{"compound": "trigonal BeCdSeTe", "space_group": "P3m1", "method": "PET-MAD-S 1.6 (machine-learned potential)", "V/N [Å^3/atom]": 25.7}
{"compound": "tetragonal KBiZr2O6 (potassium bismuth zirconium oxide)", "space_group": "P4/mmm", "method": "MACE-MPA-0+D3(BJ) (machine-learned potential)", "formation energy per atom [eV atom⁻¹]": -2.69}